At the r2SCAN level, Ti2CoAg (P4/mmm) shows an absorption of a small sphere in water (400 to 700 nm) of 14 μm²/μm³ and an absorption of a small sphere in water (700 to 1350 nm) of 6.3 μm²/μm³.
According to r2SCAN, CrNi5Rh2 (I4/mmm) has a net moment of 0.06 μB/atom.
According to r²SCAN+rVV10, GaHSe (Cm) has an energy of formation of -0.44 eV/atom.
At the r2SCAN level, Ca2Pt4Zn3In (P-4m2) (remark: metallic, and in good metals electrons carry most of the heat) shows a bulk over shear modulus of 4.16, a longitudinal sound speed of 3.70 km/s, a transverse sound speed of 1.58 km/s, a mean sound speed of 1.78 km/s, a Debye temperature of 198 K and a minimum lattice thermal conductivity of 0.53 W/(m K).
At the r2SCAN level, YScZn2Sn2 (P63/mmc) (remark: metallic, and in good metals electrons carry most of the heat) shows an electronic thermal conductivity by Wiedemann Franz at 300 K of 27 W/(m K), a bulk over shear modulus of 1.54, a longitudinal sound speed of 4.63 km/s, a transverse sound speed of 2.73 km/s, a mean sound speed of 3.03 km/s, a Debye temperature of 322 K and a minimum lattice thermal conductivity of 0.72 W/(m K).
At the r²SCAN+rVV10 level, Na2PuZr2Te6 (C2/m) shows a states at the Fermi level per eV per atom of its element (Pu 6d) of 0.27, a states at the Fermi level per eV per atom of its element (Pu 5f) of 1.93, a states at the Fermi level per eV per atom of its element (Zr 4d) of 0.98, a states at the Fermi level per eV per atom of its element (Te 5s) of 0.004 and a states at the Fermi level per eV per atom of its element (Te 5p) of 0.062.
According to r2SCAN, Pb4Zr3TiO12 (Cm) has a gap slope with pressure of -14.8 meV/GPa, a computed gap slope with log volume of 1.81 eV and a hydrostatic bulk modulus of 122 GPa.
At the r²SCAN+rVV10 level, Be2(AsO4)(OH)·2H2O (P21/c) shows an energy above hull of 0.0 meV/atom, a cohesive energy of 4.51 eV/atom and a density of 2.44 g/cm³.
At the r2SCAN level, Sr3Au4Zn7 (C2/m) shows a mean Bader charge (Sr) of 1.40 e, a mean Bader charge (Au) of -1.15 e and a mean Bader charge (Zn) of 0.05 e.
According to r²SCAN+rVV10, La3ZnO (Pm-3m) has a nearest neighbours (La–O) of 2.50 Å and a nearest neighbours (La–Zn) of 3.53 Å.
According to r2SCAN, Sr2Pd15Au2 (R-3m) has an electrons per atom (filled shells, Pd 4d) of 9.4, a band centre from the Fermi level (filled shells, Pd 4d) of -2.42 eV, an electrons per atom (filled shells, Au 5d) of 9.8 and a band centre from the Fermi level (filled shells, Au 5d) of -3.93 eV.
At the r²SCAN+U+rVV10 level, KScVCl6 (P-31c) shows an energy of formation of -2.13 eV/atom.
According to r2SCAN, Cs2Li4SbAs (Pmm2) has a r2SCAN gap without the coupling of 1.13 eV.
According to r²SCAN+rVV10, Ge2SiAs3 (C2/m) has a bulk modulus of 33 GPa.
According to r2SCAN, Yb3Ir3Ga8 (Immm) has an elastic constant (C44) of 40.6 GPa, an elastic constant (C55) of 74.4 GPa and an elastic constant (C66) of 48.9 GPa.
According to r2SCAN, Zr3ZnGa3 (C2/m) has a permittivity at 633 nm (ε1) of 2.3 and a permittivity at 633 nm (ε2) of 17.